Computed values

binary-encounter-Bethe (BEB) theory on G0W0 levels//ωB97X-D3(BJ) predicts that gaseous Mo(C2H4)(CO)4 (name: tetracarbonyl(ethylene)molybdenum) (remark: not checked against measurements) has a peak electron-impact total ionization cross section (TICS) of 24.0 Å² and an electron energy at which the ionization cross section peaks of 81 eV.
LAK on r²SCAN geometries predicts that an O atom (bonded to 2 In and 2 Ga; to 1 In and 2 Ga without the defect; 3.20 Å from the defect) at an O vacancy (charge +2; the missing O was bonded to 1 In and 2 Ga; nearest metals Ga at 1.9 Å, Ga at 2.1 Å, In at 2.4 Å, In at 3.4 Å and In at 3.6 Å) in indium gallium oxide (amorphous, 1 In per 1 Ga) (remark: such values missed their lab check; a learned potential made the glass; the sign means little, as η is near 1) has a ¹⁷O C_Q of -4.13 MHz.
LC-ωPBE-D3(BJ)/SMD//B3LYP-D4 predicts that the aqueous cleavage of the Si-Si bond of Si(OH)2-Si on an edge of a ten-atom cage cut from silicon and capped with H, as on a (100) face (a cluster model of silicon) by water (helped by NH3) (3 further explicit waters, etchant at 1 mol/L, associative path) (remark: this method missed its lab check; the change with temperature is unreliable) has a log10(k_Eyring/s⁻¹) per bond at 80 °C with 1 mol/L etchant of 3.7.
r2SCAN gives a Ga atom (bonded to 4 O; 3.54 Å from the defect) at interstitial H (charge -1; as a hydroxyl; nearest metals Ga at 2.4 Å, In at 2.7 Å, In at 2.8 Å, Ga at 2.8 Å and In at 3.0 Å) in indium gallium oxide (amorphous, 2 In per 1 Ga) (remark: not checked against measurements; a learned potential made the glass; it may ionize in a larger cell; metals trap two of the electrons, and in HSE06 such forms are almost never as stable as charge +1; without the cell's charged background, about 0.2 eV higher per unit of positive charge; with the core hole its sign may differ) an initial-state Ga 1s binding energy relative to the average for gallium in the defect-free film of -0.22 eV and a Ga 1s BE shift (initial state only, same atom, defective minus pristine) of -0.54 eV.
LAK on r²SCAN geometries predicts that an O atom (bonded to 2 Ga and 1 Zn; 3.99 Å from the defect) at an O vacancy (charge +2; the missing O was bonded to 2 Ga and 2 Zn; nearest metals Ga at 1.8 Å, Ga at 2.0 Å, Zn at 2.1 Å, Zn at 2.6 Å and Zn at 3.4 Å) in gallium zinc oxide (amorphous, 1 Ga per 1 Zn) (remark: such values missed their lab check; a learned potential made the glass) has a ¹⁷O C_Q of 5.37 MHz.
PBEsol on HSE06 geometries predicts that a hafnium atom occupying an aluminum lattice site complexed with a gallium atom occupying an aluminum lattice site in w-AlN (charge 0, spin 1/2, about C1 symmetry, nucleus: Al with 4 N at 1.87 to 1.90 Å, 5.33 Å from the atom with the most spin) has a quadrupole coupling constant CQ(²⁷Al) of 2.10 MHz and an integrated spin magnetization in the atom's Voronoi volume of 0.009 electrons.
PBEsol on HSE06 geometries gives a titanium atom occupying a hafnium lattice site complexed with a carbon atom occupying an oxygen lattice site in monoclinic HfO2 (charge -1, spin 1/2, on the O site with 4 Hf at a mean 2.20 Å, about C1 symmetry, nucleus: O with 1 Ti at 2.02 Å and 2 Hf at 2.04 to 2.10 Å, 2.73 Å from the atom with the most spin) (remark: this charge is never the stable one) an isotropic hyperfine interaction with the oxygen-17 nucleus of -5.68 MHz, an anisotropic part b of the ¹⁷O hyperfine interaction (A∥ = a_iso + 2b) of -2.62 MHz, a ¹⁷O quadrupolar coupling constant CQ of -1.13 MHz and an integrated spin magnetization in the atom's Voronoi volume of 0.016 electrons.
BEEF-vdW on rev-vdW-DF2 geometries gives an ordered monolayer of the thiol C12H10S (R-SH → RS* + ½ H2, R = biphenyl-4-yl) on bare Rh(111) (4.6 molecules per nm², 2 per cell) (remark: this kind of calculation missed its lab check; such changes were mostly too negative) a change in work function after coating (Δφ) of -2.07 eV.